Simulation summary

Within DFT (r2SCAN), SrNb2O6 (C2/m) is found to have a mean nearest-neighbour (NN) distance of niobium for a coordination number of 6 of 2.027 Å.
the titanium niobium selenide TiNbSe₄ (C2/m) was studied in DFT (PBEsol), where its mean nearest-neighbour (NN) distance of niobium for a coordination number of 6 equals 2.558 Å.
Within HSE06+D3, the iron tantalum niobium sulfide FeTaNbS₆ (P1) is found to have a mean nearest-neighbour (NN) distance of niobium for a coordination number of 6 of 2.420 Å.
Sr4Ta3NbO14 (Amm2) was studied in DFT (r2SCAN), where its mean nearest-neighbour (NN) distance of niobium for a coordination number of 6 equals 2.010 Å.
the molybdenum tantalum niobium arsenide Mo₂TaNbAs₆ (Cm) was studied in DFT (r2SCAN), where its mean nearest-neighbour (NN) distance of niobium for a coordination number of 6 equals 2.612 Å and its mean nearest-neighbour (NN) distance of tantalum for a coordination number of 6 equals 2.603 Å.
Within r²SCAN+D3(BJ), Nb₂MoS₅Se (Cm) is found to have a mean nearest-neighbour (NN) distance of niobium for a coordination number of 6 of 2.482 Å.
Nb₂Mo₂S₇Se (Cm) was studied in r²SCAN+D3(BJ), where its mean nearest-neighbour (NN) distance of niobium for a coordination number of 6 equals 2.462 Å.
ζ-niobia was studied in DFT (r2SCAN), where its mean nearest-neighbour (NN) distance of niobium for a coordination number of 6 equals 2.012 Å.